DFT results

According to r²SCAN+rVV10, hexagonal ordered W0.5Mo0.5Te2 (P-6m2, No. 187) (pressurized to 1.5 GPa) has a hole effective mass mh* harmonically averaged over directions of 1.230 m_e.
At the GGA-PBE level, rhombohedral Cd3Be2S5 (R3m, No. 160) shows a hole effective mass mh* harmonically averaged over directions of 0.472 m_e.
According to GGA-PBE, trigonal MgZn3S2Te2 (P3m1, No. 156) has a hole effective mass mh* harmonically averaged over directions of 0.255 m_e, a VRH shear modulus G of 23.09 GPa, an E_VRH of 60.06 GPa, an elastic stiffness c11 of 83.31 GPa and an elastic stiffness c12 of 37.76 GPa.
According to GGA-PBE, trigonal MgZn2S2Se (P3m1, No. 156) has a hole effective mass mh* harmonically averaged over directions of 0.434 m_e.
According to GGA-PBE, rhombohedral NaLiTa2O6 (R3, No. 146) has a hole effective mass mh* harmonically averaged over directions of 2.671 m_e.
According to AM05, tetragonal AuBr (I41/amd, No. 141) (pressurized to 4 GPa) has a hole effective mass mh* harmonically averaged over directions of 0.221 m_e.
According to GGA-PBEsol, thortveitite-type In2Ge2O7 (C2/m, No. 12) (pressurized to 5 GPa) (remark: doubtful) has a hole effective mass mh* harmonically averaged over directions of 1.615 m_e.
At the DFT-LDA level, rhombohedral Li2BiNbO6 (R3, No. 146) ([0001] axis strained uniaxially by +0.5%) (remark: doubtful) shows a hole effective mass mh* harmonically averaged over directions of 2.186 m_e.